Computed values

Q: What does MS2 give for gallium replacing platinum (site 2 of 3) in WMoPt3Al7 (P312, No. 149) (16.7% Ga)?
A: The density of states N(E) averaged over approximately EF ± 0.4 eV is 0.472 states/eV per atom.